DFT results

monoclinic In₄AlSb₅ (Cm); SG4 (remark: doubtful: the gap is so narrow that the bands may be crossed or inverted); calculated energy gap 0.06 eV